DFT results

Calculations on lanthanum yttrium arsenide (LaY4As5) (space group C2/m, no. 12) with PBEsol yield a N(E) within ~0.2 eV of EF of 0.119 states/eV per atom.

Calculations on Ti4C2GeSn (space group P-6m2, no. 187) with PBEsol yield a N(E) within ~0.2 eV of EF of 0.415 states/eV per atom, a Voigt–Reuss–Hill shear modulus of 111.8 GPa, a Young's modulus (Voigt–Reuss–Hill average) of 271.6 GPa, a c11 of 301.2 GPa, a c12 of 81.50 GPa and a c13 of 90.29 GPa.

With r2SCAN, we obtain for the (100) surface plane of TiRh2Al intermetallic (space group I4/mmm, no. 139) (t_film = 4.1 Å) a N(E) within ~0.2 eV of EF of 0.744 states/eV per atom.

With HSE06, we obtain for FeCoAl2 intermetallic (space group Fm-3m, no. 225) a N(E) within ~0.2 eV of EF of 0.269 states/eV per atom and a mean Fermi speed of 7.220 10⁵ m/s.